DFT results

PBEsol run on GaAlS3 [Cm] finished: mean distance from the S site to its first shell of neighbours = 2.375 Å
PBE run on BiSbS3 [C2] finished: mean distance from the S site to its first shell of neighbours = 2.656 Å